rhombohedral Th2Sn3Bi3 (R-3m), 2 + 2 superlattice | PBEsol | volume: 27.6 Å^3/atom
GaBP2 (P3m1) | PBEsol | volume: 15.6 Å^3/atom
In2GaP2Sb (P3m1) | PBEsol | theoretical Eg: 0.00 eV
monoclinic ordered Ga0.5Al0.25In0.25As0.5Sb0.5 (Pm), 2 + 2 superlattice | PBE (remark: doubtful: it includes the strain energy of another functional's geometry) | ΔEf: -0.23 eV atom⁻¹
monoclinic ZrCl4 (P2/c) | r2SCAN+D3(BJ) | mean bond length at the Zr site for 6-fold coordination: 2.498 Å
Sc2AlN3 (Immm) | PBE | volume: 10.6 Å^3/atom
GeSb2Se4, two-dimensional (2D) nanosheet | rev-vdW-DF2 (remark: doubtful) | E_vac − E_CBM: 4.98 eV
WSe2, sheet, two layers, turned 180°, Se over W | HSE06 | ionization energy: 5.43 eV